First-principles data

ZnPd3O6 [Cmmm, #65]
functional: the study of doping limits (r²SCAN, against HSE06's band edges)
EF − EV at the p-type doping limit: 0.37 eV
n-type doping limit (E_CBM − EF): -0.37 eV

byströmite (MgSb2O6)
functional: the study of doping limits (r²SCAN, against HSE06's band edges)
EF − EV at the p-type doping limit: 1.17 eV
n-type doping limit (E_CBM − EF): -1.11 eV

LiSbO3 [R3c, #161]
functional: the study of doping limits (r²SCAN, against HSE06's band edges)
EF − EV at the p-type doping limit: 1.64 eV
n-type doping limit (E_CBM − EF): -0.72 eV

Sr3TeS2 [P-3m1, #164]
functional: the study of doping limits (r²SCAN+rVV10, against HSE06's band edges)
EF − EV at the p-type doping limit: -0.51 eV
n-type doping limit (E_CBM − EF): -1.34 eV
higher of the two doping limits, each measured into the gap from its band edge: -0.51 eV

ZrSnO3 [R-3, #148]
functional: the study of doping limits (r²SCAN+rVV10, against HSE06's band edges)
EF − EV at the p-type doping limit: 0.51 eV
n-type doping limit (E_CBM − EF): 1.02 eV

Hf4Se7S [P3m1, #156]
functional: the study of doping limits (r²SCAN+rVV10, against HSE06's band edges)
EF − EV at the p-type doping limit: 0.01 eV
n-type doping limit (E_CBM − EF): -0.98 eV

Li2ZnSnS4 [Pc]
functional: the study of doping limits (r²SCAN, against HSE06's band edges)
EF − EV at the p-type doping limit: 0.89 eV
n-type doping limit (E_CBM − EF): 0.96 eV
lower of the n-type and p-type doping limits: 0.89 eV

Nd3AsTe3 [R3c, #161]
functional: the study of doping limits (r²SCAN+rVV10, against HSE06's band edges)
EF − EV at the p-type doping limit: 0.72 eV
n-type doping limit (E_CBM − EF): -0.12 eV

KNaNb2Te4 [Pnnm, #58]
functional: the study of doping limits (r²SCAN+rVV10, against HSE06's band edges)
EF − EV at the p-type doping limit: -1.82 eV
n-type doping limit (E_CBM − EF): 1.31 eV

CdZnSeS [Pmc2_1, #26]
functional: the study of doping limits (r²SCAN+rVV10, against HSE06's band edges)
EF − EV at the p-type doping limit: -0.32 eV
n-type doping limit (E_CBM − EF): -0.33 eV
higher of the two doping limits, each measured into the gap from its band edge: -0.32 eV

PdCO3 [P2_1/m, #11]
functional: the study of doping limits (r²SCAN+rVV10, against HSE06's band edges)
EF − EV at the p-type doping limit: -4.15 eV
n-type doping limit (E_CBM − EF): -2.61 eV

GaN
functional: the study of doping limits (r²SCAN, against HSE06's band edges)
EF − EV at the p-type doping limit: 0.14 eV
n-type doping limit (E_CBM − EF): -1.20 eV

Zn2SnSiN4 [Pmn2_1, #31]
functional: the study of doping limits (r²SCAN, against HSE06's band edges)
EF − EV at the p-type doping limit: 0.79 eV
n-type doping limit (E_CBM − EF): 0.18 eV

NaInGeSe4 [P2_1, #4]
functional: the study of doping limits (r²SCAN+rVV10, against HSE06's band edges)
EF − EV at the p-type doping limit: 1.16 eV

Sb3TeBr7 [P3m1, #156]
functional: the study of doping limits (r²SCAN+rVV10, against HSE06's band edges)
EF − EV at the p-type doping limit: 0.82 eV

In2AsSe [P-3m1, #164]
functional: the study of doping limits (r²SCAN+rVV10, against HSE06's band edges)
EF − EV at the p-type doping limit: 0.46 eV
n-type doping limit (E_CBM − EF): -0.46 eV

SrBiSbO6 [P312, #149]
functional: the study of doping limits (r²SCAN, against HSE06's band edges)
EF − EV at the p-type doping limit: 1.70 eV
n-type doping limit (E_CBM − EF): -0.84 eV

TlGa3N4 [I-42m]
functional: the study of doping limits (r²SCAN, against HSE06's band edges)
EF − EV at the p-type doping limit: 0.15 eV
n-type doping limit (E_CBM − EF): -1.46 eV

1T-PtS2 [P-3m1, #164]
functional: the study of doping limits (r²SCAN+rVV10, against HSE06's band edges)
EF − EV at the p-type doping limit: -1.29 eV
n-type doping limit (E_CBM − EF): -0.80 eV

KNbSe2 [P6_3/mmc, #194]
functional: the study of doping limits (r²SCAN+rVV10, against HSE06's band edges)
EF − EV at the p-type doping limit: -2.09 eV
n-type doping limit (E_CBM − EF): 1.51 eV

La3BiO6 [Ia-3, #206]
functional: the study of doping limits (r²SCAN, against HSE06's band edges)
EF − EV at the p-type doping limit: 0.29 eV
n-type doping limit (E_CBM − EF): 2.03 eV

RbAlTe2 [I4/mcm, #140]
functional: the study of doping limits (r²SCAN+rVV10, against HSE06's band edges)
EF − EV at the p-type doping limit: -0.41 eV
n-type doping limit (E_CBM − EF): 0.50 eV

TbCuSeS [P2_1/c, #14]
functional: the study of doping limits (r²SCAN, against HSE06's band edges)
EF − EV at the p-type doping limit: -0.38 eV
n-type doping limit (E_CBM − EF): 0.79 eV

In3Ga4Al5As12 [I-4, #82]
functional: the study of doping limits (r²SCAN, against HSE06's band edges)
EF − EV at the p-type doping limit: -0.40 eV
n-type doping limit (E_CBM − EF): -0.34 eV